First-principles data

- Na + Lu system (two neutral atoms in free space), spin-polarized (unrestricted), lowest state found: scalar-relativistic ωB97M-V (remark: unlike r2SCAN's) N$_{α}$ − N$_{β}$ at R = 0.8 Å 2, N$_{α}$ − N$_{β}$ at R = 0.9 Å 2, N$_{α}$ − N$_{β}$ at R = 1 Å 2, N$_{α}$ − N$_{β}$ at R = 1.1 Å 2, N$_{α}$ − N$_{β}$ at R = 1.2 Å 2, N$_{α}$ − N$_{β}$ at R = 1.3 Å 2
- Ru(0001), with a quarter layer of O in hcp hollows (2×2), Si atom (in Cl2Si; bonded to 2 Cl, and to O and Ru of the surface) of reacted SiHCl3 (split into Cl2Si (on O and Ru), H (on Ru) and Cl (on Ru)), coverage 0.99 per nm²: r2SCAN on r2SCAN+rVV10 geometries (remark: other products may be lower) ground-state Bader charge of Si 2.31 e, final-state partial charge on Si from Bader analysis, including the charge of the core hole 1.73 e, Bader electrons gained by the adsorbate upon core-hole creation (overestimates the charge transfer) 1.17
- the gas-phase dissociative ionization e⁻ + BMe(AsH3) → BMe + AsH3⁺ + 2 e⁻: B2GP-PLYP-D3(BJ)//ωB97X-D3(BJ) (remark: not checked against measurements; a ground state's spin is unsure) E$_{th}$ (thermochemical, 0 K) 9.72 eV
- InGaZnO$_{4}$ with an amorphous structure, In atom (with a share of the trapped electrons; neighbours O at 2.15, 2.17, 2.27 and 2.35 Å; nearest metal Zn at 2.69 Å; 3.96 Å from the defect) at interstitial H (charge -1; as a hydroxyl; nearest metals Ga at 2.3 Å, Ga at 2.4 Å, Ga at 2.7 Å, Zn at 2.7 Å and Zn at 2.7 Å): r2SCAN ΔSCF (remark: not checked against measurements; a learned potential made the glass; the structure isn't a minimum in HSE06; it may ionize in a larger cell; metals trap two of the electrons, and in HSE06 such forms are almost never as stable as charge +1; includes a lasting rearrangement of the glass; without the cell's charged background, about 0.2 eV higher per unit of positive charge) ΔBE(In 3d) relative to the In mean in the defect-free film -0.35 eV
- 3C-CSi, $\mathrm{Ga_{Si}}$ center, ground-state configuration in each charge state: r2SCAN (remark: not checked against measurements) trap level E$_{t}$ − E$_{v}$ (0/-1) 0.14 eV, pressure coefficient of the energy separation from the VBM up to the (0/-1) level 1 meV/GPa, d(E$_{C}$ − E$_{T}$)/dp, 0/-1 level -4 meV/GPa; vs measured: CSi (3C, F-43m): defect level above the valence band 343 meV, or 0.343 eV (for Ga, acceptor, photoluminescence)
- an O vacancy with added S near the interface of SiO2 on Si3N4, 0.2 Å into the amorphous Si3N4 from interface 1: HSE06 (remark: one site in one model) net spin magnetic moment in charge state 0 0.00 μ_B, d$_{min}$ of the S atom (bond to Si, q = 0) 2.095 Å, partial charge of the sulfur atom from intrinsic atomic orbitals, charge state 0 -0.43 e
- self-trapped holes (a peroxide at charge +2) in amorphous In-Zn oxide (In:Zn = 1:2), on atoms within a few Å of an O site at the top of the valence band, originally bonded to Zn at 1.92 Å, Zn at 1.94 Å, In at 2.09 Å, Zn at 2.10 Å, Fermi level at the conduction band minimum, against the perfect film: HSE06 (remark: a learned potential made the glass; not checked against measurements, and a related check on crystals missed; one site in one model) E$_{form}$, charge state +2 2.87 eV
- gas-phase reaction GeMe3(NHiPr) → GeHMe3 + HN=CMe2: CCSD(T)//PBE0-D3(BJ) (remark: not checked against measurements) ΔrH(298 K) 89.2 kJ/mol
- amorphous InGaZnO_x (In/Ga/Zn molar ratio 3/1/2), O atom (bonded to 2 In, 1 Ga and 1 Zn; to 1 In, 1 Ga and 1 Zn without the defect; 3.10 Å from the defect) at an O vacancy (charge 0; the missing O was bonded to 2 In and 1 Ga; nearest metals In at 1.5 Å, In at 1.6 Å, Ga at 2.9 Å, Ga at 3.1 Å and In at 3.4 Å): HSE06 on r2SCAN geometries (remark: such values missed their lab check; a learned potential made the glass; it may ionize in a larger cell; includes a lasting rearrangement of the glass) ¹⁷O NMR quadrupolar coupling parameter C_Q 2.27 MHz
- La–Si co-doped polar o-phase HfO$_{2}$ (Pca2_1) with La on 6.25% and Si on 3.12% of cation sites, compensated by vacancies on 1.56% of O sites, stress-free, Hf$_{29}$La$_{2}$SiO$_{63}$ SQS supercell, one configuration: LDA (remark: not checked against measurements; a more distorted form of the stress-free polar phase is lower) lattice constant a 5.212 Å, b 5.019 Å, c-axis lattice constant 5.042 Å
- adsorbed CH$_{3}$CH(CH$_{3}$)O on the Al-terminated γ-TiAl(110) surface: rev-vdW-DF2 (remark: this method missed its lab check) formation energy referenced to gas-phase CH$_{4}$, H$_{2}$O and H$_{2}$ 0.62 eV
- Os + Bi system (two neutral atoms in free space), spin-polarized (unrestricted), lowest state found: scalar-relativistic r2SCAN N$_{α}$ − N$_{β}$ at R = 1.1 Å 1, N$_{α}$ − N$_{β}$ at R = 1.2 Å 1, N$_{α}$ − N$_{β}$ at R = 1.3 Å 1, N$_{α}$ − N$_{β}$ at R = 1.4 Å 1, N$_{α}$ − N$_{β}$ at R = 1.5 Å 1, N$_{α}$ − N$_{β}$ at R = 1.6 Å 1
- atomic O adsorbed on Co(0001): RPBE//rev-vdW-DF2 (remark: the same calculation in rev-vdW-DF2 missed its lab check) formation energy w.r.t. H$_{2}$O(g) + H$_{2}$(g) 0.11 eV
- Re(0001) with 1.0 F per nm² on its terrace, etch step *ReO3 + *F → ReO3F(g) (the Re is an adatom, and takes F from the terrace), 1.05 nm² cell: transition-state theory on r2SCAN+rVV10 (remark: not checked against measurements; the products lie above the transition state) base-10 logarithm of the rate constant over the barrier, in s⁻¹, at 25 °C -3.7, base-10 logarithm of the rate constant over the barrier, in s⁻¹, at 250 °C 3.5, base-10 logarithm of the rate constant over the barrier, in s⁻¹, at 600 °C 7.3
- an isolated pair of neutral Xe and Hf atoms, lowest electronic state found, head-on collision, by centre-of-mass energy: scalar-relativistic CCSD(T) (remark: not checked against measurements; lacks spin-orbit coupling, which matters here) turning-point distance for a collision energy of 1 eV 2.620 Å, turning-point distance for a collision energy of 3 eV 2.299 Å, turning-point distance for a collision energy of 10 eV 1.951 Å, turning-point distance for a collision energy of 30 eV 1.632 Å, turning-point distance for a collision energy of 100 eV 1.294 Å
- chlorinated α-Al2O3(0001), with 5.1 terminal Cl and 5.1 bridging OH per nm², surface O atom (bonded to H and 3 Al; 2.6 Å below the surface's top heavy atom; one of 7 alike): PBEsol ΔSCF on r2SCAN+rVV10 geometries (remark: its lab check passed, but had no case like this) O 1s core ionization energy (vacuum-level reference, calibrated using one measured peak) 540.35 eV, ΔBE(O 1s) vs. the substrate peak 2.31 eV
- the second intermediate in the aqueous oxidation of the Si-H bond of Si(SiH3)(OH)2-H (a cluster model of silicon) by peracetic acid, 3 further explicit waters, etchant at 1 mol/L, multistep oxidation; at this point: adduct: B3LYP-D4/C-PCM Si(central)–H(leaving) bond length 1.479 Å
- Al$_{4}$Ba$_{3}$Pt$_{4}$ (Cmcm, #63), structure optimized with r2SCAN, axes chosen so that c > a > b: r2SCAN a-axis ρ₀λ figure of merit in the constant-mean-free-path approximation 26.4 ×10⁻¹⁶ Ω m², (ρ₀λ)_b, constant mean free path 36.3 ×10⁻¹⁶ Ω m², ρ₀λ product along c (constant mean free path approximation) 24.2 ×10⁻¹⁶ Ω m², resistivity times electron mean free path (same λ for all states, from the directional mean of the conductivity) 28.1 ×10⁻¹⁶ Ω m²
- gas-phase reaction Hf(OtBu)4 + H2S → Hf(OtBu)3(SH) + tBuOH: PBE0-D3(BJ) size of the imaginary frequency along the reaction coordinate at the transition state 786 cm⁻¹, S-H distance of the breaking bond at the TS 1.562 Å, Hf-O distance of the breaking bond at the TS 2.076 Å, transition-state O-H bond length (bond being formed) 1.289 Å, transition-state Hf-S bond length (bond being formed) 2.926 Å
- the gas-phase dissociative electron attachment e⁻ + SiF3(StBu) → SiF3⁻ + StBu: PBE0-D3(BJ)//ωB97X-D3(BJ) (remark: not checked against measurements) E$_{th}$ (thermochemical, 0 K) 1.66 eV
- CHCHCCHCHC on W(110): rev-vdW-DF2 (remark: this method missed its lab check) formation energy w.r.t. CH$_{4}$(g) + H$_{2}$(g) 3.71 eV
- Ni_2 on O-terminated TiN(111), O filling every site of the next N layer: r2SCAN+rVV10 (remark: an idealized termination; this method missed its lab check; reactions weren't searched for, so a lower one may exist) ΔE (surface-bond-breaking vs lowest-energy intact configuration) -0.18 eV
- AlMe2Cl adsorbed on hydroxylated monoclinic ZrO2(-111), with 4.5 bridging OH per nm², adsorbed without dissociation, 0.75/nm²: ωB97M-V//r2SCAN+rVV10 (remark: not checked against measurements; partly dissociated, with a bond stretched by over 18%; a bond of the surface opens) E(adsorbate/surface) − E(surface) − ½E([AlMe2Cl]2) -2.24 eV
- gas-phase ion-pair process e⁻ + MoCl(OH) → MoCl⁺ + OH⁻ + e⁻: CCSD(T)//ωB97X-D3(BJ) (remark: not checked against measurements) E$_{th}$ (thermochemical, 0 K) 10.46 eV
- freestanding HfO$_{2}$ membrane with (100) faces and 6 cation layers, derived from the antipolar orthorhombic Pbca polymorph, clean surfaces, biaxial strain ε = -3%, indices of the 10.0 × 5.2 × 5.0 Å bulk cell: r2SCAN+rVV10 (remark: not checked against measurements) σ$_{xx}$ of the identically strained bulk (x ∥ 4.89 Å in-plane lattice vector, tensile > 0) -13.35 GPa, σ$_{yy}$ of the identically strained bulk (in-plane y ⊥ 4.89 Å lattice vector, tensile > 0) -15.02 GPa, unsigned in-plane shear stress of the strain-matched bulk in the direction of the 4.89 Å cell edge 0.01 GPa
- Rb + Ta system (two neutral atoms in free space), lowest-energy state found, with respect to the isolated atoms: scalar-relativistic LDA (remark: not checked against measurements; lacks spin-orbit coupling, which matters here) energy relative to the separated atoms at R = 1.8 Å 7.302 eV, energy relative to the separated atoms at R = 2 Å 2.809 eV, energy relative to the separated atoms at R = 2.2 Å 0.883 eV, energy relative to the separated atoms at R = 2.4 Å -0.115 eV, energy relative to the separated atoms at R = 2.6 Å -0.723 eV, energy relative to the separated atoms at R = 2.8 Å -1.058 eV
- the gas-phase dissociative ionization e⁻ + VO2F → VOF⁺ + O + 2 e⁻: r2SCAN-D4//ωB97X-D3(BJ) (remark: not checked against measurements) E$_{th}$ (thermochemical, 0 K) 14.62 eV
- C$_{2}$H$_{2}$ on Mo(111): rev-vdW-DF2 (remark: this method missed its lab check) binding energy to the surface (negative if bound) -3.49 eV, formation energy w.r.t. CH$_{4}$(g) + H$_{2}$(g) 1.02 eV
- 5-layer stack of H-MoTe2 in AbA BcB AbA BcB AbA stacking, stacking notation starts at the bottom, capitals mark anions: rev-vdW-DF2 (remark: not checked against measurements) ⟨φ⟩_2 − ⟨φ⟩_1 (layer averages of the electrostatic potential at the atoms, numbered from the lowest layer) -43.5 mV, ⟨φ⟩_3 − ⟨φ⟩_2 (layer averages of the electrostatic potential at the atoms, numbered from the lowest layer) 51.1 mV, ⟨φ⟩_4 − ⟨φ⟩_3 (layer averages of the electrostatic potential at the atoms, numbered from the lowest layer) -51.1 mV, ⟨φ⟩_5 − ⟨φ⟩_4 (layer averages of the electrostatic potential at the atoms, numbered from the lowest layer) 43.5 mV
- polar orthorhombic (Pca21) ZrO$_{2}$ with Ba on 3.12% of the cation sites and compensating vacancies on 1.56% of the O sites, (111) layer, 0% biaxial strain, one quasi-random Zr$_{31}$BaO$_{63}$ structure, lowest polarization-inversion path found with no constraint on the path, 32 formula units: HSE06 on r2SCAN+rVV10 geometries calculated bandgap (at the transition state) 5.28 eV
- Ti-for-Al substitution at the Σ9 (221)[1$\bar{1}$0] STGB of CsCl-type NiAl, one solute per 0.74 nm² of boundary area: RPBE (remark: not checked against measurements) E$_{seg}$ at the most stable segregation site, relative to a substitutional site in bulk NiAl (negative if bound) -0.45 eV
- GaSb (F$\bar{4}$3m, #216), 60° perfect dislocation, Burgers vector 1/2⟨110⟩, line along ⟨110⟩, glide plane (111), core structure: glide set, with a 5/7 ring and a single period, dipole array with cores 21 Å apart: HSE06 on r2SCAN geometries (remark: not checked against measurements) average dislocation energy per unit length for the gallium and antimony cores, core and elastic terms included 0.775 eV/Å